Simulation summary

monoclinic silicon (Si) (space group #12) (+3.6% biaxial strain in the (010) plane, other dimensions held) was studied in PET-MAD-S 1.6 (machine-learned potential) (remark: without LO-TO splitting), where its highest-frequency Γ mode without LO–TO splitting equals 490 1/cm. When unstrained Si (Fd-3m) is measured, the highest zone-centre phonon is 520 cm⁻¹ (Raman scattering).